harmonic transition-state theory on rev-vdW-DF2 run on MoO2Cl2* → MoOCl2* + O* on Mo(110) precovered with 6.2 O/nm², slab cell with a surface area of 1.12 nm² (remark: this method missed its lab check on clean surfaces' barriers; the layer rearranges into a higher form than its reference, and a lower one may exist; an adsorbed state may be short-lived) finished: log10 of the backward rate constant in site⁻¹ s⁻¹ at 300 °C and unit coverages = 7.6